{"compound": "BaZnAm2O5", "space_group": "I4/mcm", "method": "r²SCAN", "sizes of spin moments (with spin-orbit coupling, Am) [μB]": 5.16, "net spin moment (with spin-orbit coupling) [μB per formula unit]": 11.66}
{"compound": "lithium calcium tungsten fluoride (LiCaWF8)", "space_group": "No. 82", "method": "r²SCAN+U", "sizes of spin moments (with spin-orbit coupling, W) [μB]": 0.50, "net spin moment (with spin-orbit coupling) [μB per formula unit]": 0.99}
{"compound": "Li3Ce2HfS6", "space_group": "C2/m", "method": "r²SCAN", "sizes of spin moments (with spin-orbit coupling, Ce) [μB]": 1.01}
{"compound": "Ti2I3Br3", "space_group": "Pm", "method": "r²SCAN+U+rVV10", "sizes of spin moments (with spin-orbit coupling, Ti) [μB]": 0.83}
{"compound": "rubidium thallium copper fluoride (RbTl2Cu2F7)", "space_group": "No. 139", "method": "r²SCAN+U", "sizes of spin moments (with spin-orbit coupling, Cu) [μB]": 0.79}
{"compound": "NaPu2Cl8", "space_group": "C2/m", "method": "r²SCAN+rVV10", "sizes of spin moments (with spin-orbit coupling, Pu) [μB]": 4.05}
{"compound": "strontium copper neptunium selenide (SrCuNpSe4)", "space_group": "No. 11", "method": "r²SCAN", "sizes of spin moments (with spin-orbit coupling, Np) [μB]": 3.29, "net spin moment (with spin-orbit coupling) [μB per formula unit]": 3.10}
{"compound": "intermetallic SrFeSn3", "space_group": "No. 107", "method": "r²SCAN", "sizes of spin moments (with spin-orbit coupling, Fe) [μB]": 2.41, "net spin moment (with spin-orbit coupling) [μB per formula unit]": 1.94}
{"compound": "thallium chromium zirconium sulfide (Tl2CrZr2S6)", "space_group": "No. 12", "method": "r²SCAN", "sizes of spin moments (with spin-orbit coupling, Cr) [μB]": 3.27}
{"compound": "FeNiPt", "space_group": "Amm2", "method": "r²SCAN", "sizes of spin moments (with spin-orbit coupling, Fe) [μB]": 3.25, "sizes of spin moments (with spin-orbit coupling, Ni) [μB]": 0.83, "sizes of spin moments (with spin-orbit coupling, Pt) [μB]": 0.40, "net spin moment (with spin-orbit coupling) [μB per formula unit]": 4.28}
{"compound": "thorium neptunium nitride (Th3NpN6)", "space_group": "No. 148", "method": "r²SCAN", "sizes of spin moments (with spin-orbit coupling, Np) [μB]": 1.06}
{"compound": "intermetallic Ti2AuIn", "space_group": "No. 123", "method": "r²SCAN", "sizes of spin moments (with spin-orbit coupling, Ti) [μB]": 0.87}
{"compound": "intermetallic TaCrIr2", "space_group": "No. 123", "method": "r²SCAN", "sizes of spin moments (with spin-orbit coupling, Cr) [μB]": 2.84}
{"compound": "Ag2FeTeO6", "space_group": "P21/c", "method": "r²SCAN+U", "sizes of spin moments (with spin-orbit coupling, Ag) [μB]": 0.24, "sizes of spin moments (with spin-orbit coupling, Fe) [μB]": 3.95, "net spin moment (with spin-orbit coupling) [μB per formula unit]": 0.98}
{"compound": "intermetallic Gd3Ni8Sn4", "space_group": "No. 186", "method": "r²SCAN", "sizes of spin moments (with spin-orbit coupling, Gd) [μB]": 7.11, "net spin moment (with spin-orbit coupling) [μB per formula unit]": 23.71}
{"compound": "EuAu2", "space_group": "Imma", "method": "r²SCAN", "sizes of spin moments (with spin-orbit coupling, Eu) [μB]": 6.78, "net spin moment (with spin-orbit coupling) [μB per formula unit]": 6.99}
{"compound": "Tl2NiGeO6", "space_group": "No. 12", "method": "r²SCAN+U", "sizes of spin moments (with spin-orbit coupling, Ni) [μB]": 1.70}
{"compound": "intermetallic Pd14PtAg", "space_group": "No. 38", "method": "r²SCAN", "sizes of spin moments (with spin-orbit coupling, Pt) [μB]": 0.36, "net spin moment (with spin-orbit coupling) [μB per formula unit]": 5.15}
{"compound": "plutonium tin oxide (PuSnO)", "space_group": "No. 129", "method": "r²SCAN", "sizes of spin moments (with spin-orbit coupling, Pu) [μB]": 4.09, "net spin moment (with spin-orbit coupling) [μB per formula unit]": 4.70}
{"compound": "cesium radium nickel fluoride (CsRa2Ni2F9)", "space_group": "No. 160", "method": "r²SCAN+U", "sizes of spin moments (with spin-orbit coupling, Ni) [μB]": 1.73}
{"compound": "Bi2NiTeO8", "space_group": "Cmmm", "method": "r²SCAN+U", "sizes of spin moments (with spin-orbit coupling, Ni) [μB]": 1.69}
{"compound": "calcium cobalt tantalum oxide (Ca2CoTaO6)", "space_group": "No. 11", "method": "r²SCAN+U", "sizes of spin moments (with spin-orbit coupling, Co) [μB]": 2.98}
{"compound": "La5CoRe3O16", "space_group": "P-1", "method": "r²SCAN+U", "sizes of spin moments (with spin-orbit coupling, Co) [μB]": 2.58, "net spin moment (with spin-orbit coupling) [μB per formula unit]": 1.05}
{"compound": "intermetallic Rh3In2Sn", "space_group": "No. 164", "method": "r²SCAN", "sizes of spin moments (with spin-orbit coupling, Rh) [μB]": 0.29, "net spin moment (with spin-orbit coupling) [μB per formula unit]": 0.91}
{"compound": "calcium iron platinum oxide (Ca2FePtO6)", "space_group": "No. 12", "method": "r²SCAN+U", "sizes of spin moments (with spin-orbit coupling, Fe) [μB]": 3.90, "sizes of spin moments (with spin-orbit coupling, Pt) [μB]": 0.03}
{"compound": "copper chromium telluride (Cu2CrTe3)", "space_group": "No. 12", "method": "r²SCAN", "sizes of spin moments (with spin-orbit coupling, Cr) [μB]": 3.18}
{"compound": "HfRhIrIn", "space_group": "F-43m", "method": "r²SCAN", "sizes of spin moments (with spin-orbit coupling, Rh) [μB]": 0.27, "sizes of spin moments (with spin-orbit coupling, Ir) [μB]": 0.15, "net spin moment (with spin-orbit coupling) [μB per formula unit]": 0.44}
{"compound": "strontium bismuth osmium oxide (SrBiOsO6)", "space_group": "No. 163", "method": "r²SCAN", "sizes of spin moments (with spin-orbit coupling, Os) [μB]": 0.48, "net spin moment (with spin-orbit coupling) [μB per formula unit]": 0.91}
{"compound": "KFeUS3", "space_group": "Cmcm", "method": "r²SCAN", "sizes of spin moments (with spin-orbit coupling, Fe) [μB]": 2.92, "sizes of spin moments (with spin-orbit coupling, U) [μB]": 1.90, "net spin moment (with spin-orbit coupling) [μB per formula unit]": 1.09}
{"compound": "YNi4Au3O12", "space_group": "Im-3", "method": "r²SCAN+U", "sizes of spin moments (with spin-orbit coupling, Ni) [μB]": 1.23, "net spin moment (with spin-orbit coupling) [μB per formula unit]": 4.04}
{"compound": "cobalt manganese telluride (Co3MnTe4)", "space_group": "No. 215", "method": "r²SCAN", "sizes of spin moments (with spin-orbit coupling, Co) [μB]": 2.20, "sizes of spin moments (with spin-orbit coupling, Mn) [μB]": 3.92}
{"compound": "TlCuScF6", "space_group": "C2", "method": "r²SCAN", "sizes of spin moments (with spin-orbit coupling, Cu) [μB]": 0.77, "net spin moment (with spin-orbit coupling) [μB per formula unit]": 1.00}